(110) L21 FeCo₂In surface, 8.3 Å thick layer; PW91; electronic DOS in a window of about ±0.2 eV centered on the Fermi energy: 0.913 states/eV per atom; near-EF spin polarization: -45.87 %; maximum local spin moment: 2.847 Bohr magnetons
B1 InN; PW91; electronic DOS in a window of about ±0.2 eV centered on the Fermi energy: 0.031 states/eV per atom